First-principles data

Formula  Space group  System  Functional  Remark  Result
Ru2Al3  I4/mmm  (101) face, 9.0 Å film  BLYP  -  N(E) within ~0.2 eV of E_F 0.430 states/eV per atom
YB  Cmcm  (100) face, 5.3 Å film  DFT-r2SCAN  -  N(E) within ~0.2 eV of E_F 0.647 states/eV per atom
Sn5HgSe6  C2/m  (010) surface, 18.8 Å film  DFT (LDA)  -  N(E) within ~0.2 eV of E_F 0.229 states/eV per atom
MnCoNi2  I4/mmm  -  DFT-PBEsol  -  N(E) within ~0.2 eV of E_F 1.373 states/eV per atom; ⟨v_F⟩ 1.983 10⁵ m/s; near-E_F spin polarization 30.38 %; shear modulus (VRH average) 106.2 GPa; E_Hill 270.6 GPa; C11 255.8 GPa
InAu3Sn3  R-3  (10-11) face, 13.1 Å film  r2SCAN+SOC  -  N(E) within ~0.2 eV of E_F 0.418 states/eV per atom
NbRh4Al5  P4/mmm  (110) face, 6.3 Å film  DFT-PBEsol  -  N(E) within ~0.2 eV of E_F 0.621 states/eV per atom
TiWCu  P4/nmm  (100) face, 6.3 Å film  DFT-r2SCAN  -  N(E) within ~0.2 eV of E_F 0.914 states/eV per atom
CoPtNi2  P4mm  -  DFT-PBEsol  -  N(E) within ~0.2 eV of E_F 1.299 states/eV per atom; ⟨v_F⟩ 2.733 10⁵ m/s; near-E_F spin polarization -66.88 %; largest local magnetic moment (spin contribution) 1.802 Bohr magnetons
WCr3  Fm-3m  (110) face, 4.1 Å film  DFT-r2SCAN  -  N(E) within ~0.2 eV of E_F 1.146 states/eV per atom
In2Sn  C2/m  -  MS-B86bl  doubtful  N(E) within ~0.2 eV of E_F 0.433 states/eV per atom
Cu5Al2Si  I4/mmm  -  TASK  -  N(E) within ~0.2 eV of E_F 0.257 states/eV per atom
Ir3Co  Imm2  -  BEEF-vdW  -  N(E) within ~0.2 eV of E_F 1.022 states/eV per atom; ⟨v_F⟩ 3.766 10⁵ m/s; near-E_F spin polarization -4.62 %; largest local magnetic moment (spin contribution) 1.857 Bohr magnetons
Nb2CSi  P63/mmc  -  vdW-DF2  -  N(E) within ~0.2 eV of E_F 0.360 states/eV per atom
TaPt2  I4/mmm  -  OFR2  -  N(E) within ~0.2 eV of E_F 0.403 states/eV per atom; ⟨v_F⟩ 5.237 10⁵ m/s
Ti4CuGa5  P4/m  -  r2SCAN+D3(BJ)-ATM  -  N(E) within ~0.2 eV of E_F 0.563 states/eV per atom
Zr2TiNi  P4mm  (110) surface, 6.5 Å film  DFT (LDA)  -  N(E) within ~0.2 eV of E_F 1.533 states/eV per atom
MnAu2Sn6  Immm  -  DFT-PBEsol  -  N(E) within ~0.2 eV of E_F 0.545 states/eV per atom; near-E_F spin polarization -14.10 %; shear modulus (VRH average) 13.20 GPa; E_Hill 37.23 GPa; largest local magnetic moment (spin contribution) 2.876 Bohr magnetons; Poisson's ratio from the Hill-averaged bulk and shear moduli 0.410
Cr8Ru5  -  slab model of the (10-11) surface, about 8 Å thick  DFT-r2SCAN  -  N(E) within ~0.2 eV of E_F 1.095 states/eV per atom
Hf2TiSe4Te2  Cm  sheet, 2 layers  rev-vdW-DF2  -  N(E) within ~0.2 eV of E_F 0.270 states/eV per atom
MnAu8Cu2  -  slab model of the (110) surface, about 8 Å thick (on the ordered crystal's own axes), with Ag for the outermost Au  DFT-r2SCAN  -  N(E) within ~0.2 eV of E_F 0.340 states/eV per atom; largest local magnetic moment (spin contribution) 4.423 Bohr magnetons
Co2PtTe6  P-31m  (11-20) face, 13.4 Å film  BEEF-vdW  -  N(E) within ~0.2 eV of E_F 0.698 states/eV per atom
Ni8Al  I4/mmm  (001) face, 5.2 Å film  DFT-r2SCAN  -  N(E) within ~0.2 eV of E_F 1.256 states/eV per atom; near-E_F spin polarization -68.92 %; largest local magnetic moment (spin contribution) 0.730 Bohr magnetons
MgLa3Al  Cmcm  (001) face, 8.2 Å film  BLYP  -  N(E) within ~0.2 eV of E_F 1.164 states/eV per atom
Y2RhAl4Ge2  I4/mmm  (100) surface, 8.3 Å film  r2SCAN+SOC  -  N(E) within ~0.2 eV of E_F 0.466 states/eV per atom
TiGe  -  slab model of the (001) surface, about 9 Å thick  DFT-HSE06  -  N(E) within ~0.2 eV of E_F 0.214 states/eV per atom
Sr3Al2Sn4  C2/m  (010) face, 9.1 Å film  DFT-r2SCAN  -  N(E) within ~0.2 eV of E_F 0.294 states/eV per atom
Fe5CoNi4  P4/mmm  (110) face, 3.5 Å film  HSE12s  -  N(E) within ~0.2 eV of E_F 0.241 states/eV per atom; near-E_F spin polarization 7.45 %; largest local magnetic moment (spin contribution) 3.503 Bohr magnetons
SrGaN  P4/nmm  (110) face, 10.7 Å film  DFT-HSE06  -  N(E) within ~0.2 eV of E_F 0.151 states/eV per atom
Sc2HfIn  P4/mmm  (110) face, 4.6 Å film  HSE03+SOC  -  N(E) within ~0.2 eV of E_F 0.827 states/eV per atom
TiAuZn2  F-43m  -  DFT-PBEsol  -  N(E) within ~0.2 eV of E_F 0.490 states/eV per atom; ⟨v_F⟩ 4.079 10⁵ m/s; shear modulus (VRH average) 29.75 GPa; E_Hill 83.26 GPa; C11 145.6 GPa; C12 134.1 GPa
Hf2NiGe2  C2/m  (001) face, 8.5 Å film  GAM  -  N(E) within ~0.2 eV of E_F 0.978 states/eV per atom
Au5Cu4Ga2  C2/m  (100) face, 8.5 Å film  r2SCAN+D4+SOC  -  N(E) within ~0.2 eV of E_F 0.281 states/eV per atom